First-principles data

a free-standing (0001) film of 7 cation layers cut from wurtzite (P63mc) ZnO, 2×2 cell, with 2 × (OH⁻ added on the positive face and H⁺ added on the negative face), doped with 2 N for O and 1 O vacancy per 36 Å² cell, dopants in the outermost cation layer at the polarization's positive face; LDA on r2SCAN+rVV10 geometries (remark: not checked against measurements); solution energy with NH$_{3}$ consumed and H$_{2}$O released: 1.020 eV per N
freestanding rutile-type SnO$_{2}$ (P42/mnm) nanosheet with (110) faces and a thickness of 6 cation layers, 2×1 cell, bare, doped with 2 N for O and 1 O vacancy per 43 Å² cell, dopants in the middle layers; PBEsol on r2SCAN+rVV10 geometries (remark: not checked against measurements); solution energy with NH$_{3}$ consumed and H$_{2}$O released: 2.620 eV per N; abs. change in face-to-face E$_{vac}$ offset (doped vs. undoped): 0.02 eV
freestanding rutile-type TiO$_{2}$ (P42/mnm) nanosheet with (110) faces and a thickness of 6 cation layers, bare 2×1 slab cell with 2 N on O sites and 1 vacant O site per 38 Å² cell, dopants in the outermost cation layer; LDA on r2SCAN+rVV10 geometries (remark: not checked against measurements); solution energy with NH$_{3}$ consumed and H$_{2}$O released: 2.377 eV per N; vacuum-level step change ΔΔE_vac (doped minus undoped, dopant side minus opposite side): -0.71 eV
free-standing (001) slab of polar orthorhombic (Pca21) HfO$_{2}$ with 6 cation layers, polar axis c, 1×2 cell, with 2 × (OH⁻ added on the positive face and H⁺ added on the negative face), doped with 1 N for O and 1 F for O per 52 Å² cell, dopants in the outermost cation layer at the polarization's positive face; r2SCAN+rVV10 (remark: not checked against measurements; includes a lasting rearrangement of the host); E$_{sol}$, N from HF and NH$_{3}$, H$_{2}$O given off: 0.181 eV per N
free-standing (001) slab of polar orthorhombic (Pca21) Hf$_{0.5}$Zr$_{0.5}$O$_{2}$ with 6 cation layers, polar axis c, Hf and Zr in alternate planes, 1×2 cell, with 2 × (OH⁻ added on the positive face and H⁺ added on the negative face), doped with 1 N for O and 1 F for O per 53 Å² cell, dopants in the middle layers; r2SCAN+rVV10 (remark: not checked against measurements); E$_{sol}$, N from HF and NH$_{3}$, H$_{2}$O given off: 1.803 eV per N